First-principles data

The etch step (*O)3SiF + HF(g) + H2O(g) → (*O)2SiF2 + *OH + H2O(g) (HF breaking the Si-O back bond, with H2O as the proton's relay; biaxially strained by +2%) on hydroxylated (101) face of α-cristobalite (SiO2) bearing 4.9 Q³ silanols per nm² (lateral cell size: 1.70 nm²) was studied in r2SCAN+rVV10, where its highest occupied level of the slab (before the step, relative to vacuum) equals -8.14 eV, its lowest unoccupied level of the slab (before the step, relative to vacuum) equals -1.54 eV and its change in the cell's outward dipole (at the transition state, from the surface before the step) equals 0.32 e Å.